Simulation summary

With PET-OMat-S (machine-learned potential), we obtain for hexagonal Ir₄GaSn₂Pb (No. 187) (superlattice with 1/1 periodicity) an E_form of -0.1 eV atom⁻¹.

Calculations on perovskite-type rubidium niobate (No. 38) with r2SCAN yield an E_form of -2.8 eV atom⁻¹.